First-principles data

wurtzite CoO(0001) with 5.7 bridging OH per nm² (a model of cobalt's native oxide) versus methylated amorphous SiO2 (a model of SiOCH), with 2.8 Si-CH3 and 1.4 OH per nm², initial uptake of bis(ethylcyclopentadienyl)ruthenium with no inhibitor, p_precursor = 10 Pa by transition-state theory on optB88-vdW//r2SCAN+rVV10 (no better than guessing on published processes) (remark: r2SCAN+rVV10 missed its lab check on sticking probabilities; first steps on ideal surfaces, not a film's selectivity; one patch of a glass that a learned potential made; the limits are for a further step that takes 1 s or no time; the slab may have a lower form; this approach missed its lab check on selectivity; this method nearly closes the oxide's gap; uptake on SiOCH may be too high; uptake on oxidised Co may be too high) -> lower limit of log10 of the uptake rate on oxidized Co over that on SiOCH at 150 °C 9.9, upper bound on log10(r_ox-Co/r_SiOCH) at 150 °C 13.6